DFT results

yttrium aluminum monoclinic (P2<sub>1</sub>/c), oxygen self-interstitial by r2SCAN with HSE06 band edges => zero-phonon line for electron capture in charge state 0 3.33 eV, relaxation energy E<sub>rel</sub> (electron capture, initial charge 0) 3.68 eV
MgSc<sub>3</sub>O (Pm-3m), neutral scandium monovacancy, Sc-rich conditions by DFT (r2SCAN) => unrelaxed formation energy E<sub>f</sub> 1.86 eV, change in net magnetic moment 0.0 μ_B
Cd<sub>2</sub>GeSiP<sub>4</sub> (I-4), samarium-on-cadmium substitution, direct coordinates 0 0.5 0.25, Wyckoff symbol 2c by r2SCAN with HSE06 band edges (remark: 4f levels left out) => (1+/0) CTL above the VBM 1.72 eV, (1+/0) CTL below the CBM 0.36 eV, (0/1-) CTL above the VBM 1.89 eV, (0/1-) CTL below the CBM 0.19 eV
Al<sub>2</sub>InSb<sub>3</sub> (Cc), antimony monovacancy, 4a site (0.13, 0.09, 0.39), most favorable growth conditions for the defect by r2SCAN+rVV10 with HSE06 band edges => formation energy at the VBM for charge state +3 2.69 eV, formation energy at the VBM for charge state +2 2.65 eV, formation energy at the VBM for charge state +1 2.12 eV, formation energy at the VBM for charge state 0 2.57 eV, formation energy at the VBM for charge state -1 3.01 eV, formation energy at the VBM for charge state -2 4.22 eV